First-principles data

## Cr4WSc (space group F-43m)
r²SCAN results
K_0: 227 GPa

## Ru5NbSc4 (space group P4/mmm)
r²SCAN results
Fermi-level DOS projected onto Sc 3d orbitals (per eV per Sc atom): 0.37
Fermi-level DOS projected onto Nb 4d orbitals (per eV per Nb atom): 0.32
Fermi-level DOS projected onto Ru 4d orbitals (per eV per Ru atom): 0.38

## Ni4Zr2HfGe4 (space group Immm)
r²SCAN results
absolute value of the nuclear quadrupole coupling constant of zirconium: 16.3 MHz
max. NQR freq. (Zr): 4.49 MHz
EFG V_zz (Ni): 1.05 ×10²¹ V/m²
EFG asymmetry (Ni): 0.71
absolute value of the nuclear quadrupole coupling constant of nickel: 4.11 MHz
max. NQR freq. (Ni): 2.22 MHz

## ZnLi4SeO6 (space group C2)
r²SCAN results
hole effective mass along b: 2.1 m0
effective mass of holes at an angle of 6° to [101]: 2.2 m0
effective mass of holes at an angle of 6° to [10−1]: 8.6 m0

## PtRh3La2As4 (space group P-4m2)
r²SCAN results
density: 9.52 g/cm^3

## AuCu3Sr2Sb4 (space group P-4m2)
r²SCAN results
CIELAB lightness L*: 72
redness (a*): -3
CIELAB yellow-blue coordinate b*: -7
C*: 8

## PaAg2LiS4 (space group P2/m)
HSE06 results
calculated lowest direct bandgap: 1.57 eV
calculated E_gap with SO coupling: 1.38 eV
calculated SOC-corrected minimum direct gap: 1.38 eV

## GaCuCoTa (space group F-43m)
r²SCAN results
d_NN(Co–Ga): 2.58 Å
d_NN(Ta–Co): 2.58 Å
d_NN(Ta–Cu): 2.58 Å